DFT results

Within r2SCAN+rVV10 with HSE06 band edges, the calcium hexafluoroplatinate (01-12) [R-3]/hafnium oxide (210) [Pca2_1] heterointerface is found to have a valence offset (film less substrate) of -1.09 eV and a conduction offset (film less substrate) of -2.48 eV.
a film of cadmium metaarsenate (10-12) [P-31m] on rubidium oxide (110) [Fm-3m], fit 4 was studied in r2SCAN+rVV10, where its work of separation equals 1.88 J/m², its shortest distance across equals 1.69 Å and its interface dipole equals 3.27 eV.
Within r2SCAN+rVV10, a film of platinum(110) [Fm-3m] on TiW(111) [Fd-3m] [bcc (111)], fit 4 is found to have a work of separation of 7.51 J/m², a shortest distance across of 2.52 Å and a contact potential of 2.10 eV.
the interface of silicon with SiGe (34.375% Ge), (001) orientation, at the in-plane lattice constant of Si was studied in HSE06 + spin-orbit coupling, where its electron barrier from the first layer into the second equals 0.112 eV, its hole barrier from the first layer into the second equals -0.359 eV, its calculated first layer's gap equals 1.12 eV and its calculated second layer's gap equals 0.875 eV.
Within r2SCAN+rVV10, a film of tantalum hemicarbide (10-10) [P-3m1] on hafnium oxide (010) [Pbca] (remark: this method failed a lab check: work of separation) is found to have a work of separation of 3.12 J/m².
the cadmium telluride (100) [F-43m]/La3TaO7(001) [Cmcm] heterointerface, fit 2 was studied in r2SCAN+rVV10 with HSE06 band edges, where its valence offset (film less substrate) equals 1.82 eV and its conduction offset (film less substrate) equals -1.82 eV.
Within r2SCAN+rVV10, a film of SrN2O6(100) [Pa-3] on zinc sulfide (100) [F-43m] is found to have a work of separation of 0.362 J/m², a shortest distance across of 2.20 Å and an interface dipole of 0.217 eV.
Within r2SCAN+rVV10, a film of rubidium hydride (100) [Fm-3m] on silicon(110) [Fd-3m], fit 2 is found to have a work of separation of 0.228 J/m², a shortest distance across of 3.43 Å and an interface dipole of -1.61 eV.
WTeS on Mo0.5W0.5Te2 was studied in HSE06 with r2SCAN's spin-orbit shift, where its calculated lower sheet's gap equals 1.29 eV and its calculated upper sheet's gap equals 1.65 eV.
Within r2SCAN+rVV10 with HSE06 band edges, the barium orthoplumbate (110) [I4/mmm]/germanium dioxide (10-10) [P3_121] heterointerface is found to have a valence offset (film less substrate) of 1.74 eV and a conduction offset (film less substrate) of -1.28 eV.
a film of platinum(100) [Fm-3m] on gold(100) [Fm-3m], fit 4 was studied in r2SCAN+rVV10, where its work of separation equals 3.16 J/m², its shortest distance across equals 2.63 Å and its contact potential equals 0.648 eV.
a film of gold(100) [Fm-3m] on cesium fluoride (100) [Fm-3m] was studied in r2SCAN+rVV10, where its shortest distance across equals 3.88 Å and its interface dipole equals 0.634 eV.